First-principles data

Na₃Sr(CO₃)(PO₄) (No. 4) by r2SCAN shifted to the HSE06 gap → refractive index at 589 nm (along b) 1.54, refractive index at 589 nm (at 13° from c) 1.59, refractive index at 589 nm (at 15° from a) 1.60; vs experiment: refractive index 1.52 (crawfordite, at 589 nm, least principal value)